DFT results

We ran r²SCAN on Na4B2O5 (C2/c) and found that its B 2p orbital occupancy per atom is 1.1, its boron 2p band centre (filled states only, valence band top at zero) is -4.03 eV, its O 2p orbital occupancy per atom is 5.1 and its oxygen 2p band centre (filled states only, valence band top at zero) is -2.29 eV.